DFT results

[ωB97M-V without VV10//ωB97X-D3(BJ)] gaseous Hf(NH2)(NMe2)3, name: amidotris(dimethylamido)hafnium (remark: not checked against measurements): mean static electronic polarizability ⟨α⟩ = 23.5 Å^3
[ωB97M-V without VV10//ωB97X-D3(BJ)] gaseous GaMe2(iBu), name: isobutyldimethylgallium (remark: not checked against measurements): mean static electronic polarizability ⟨α⟩ = 15.8 Å^3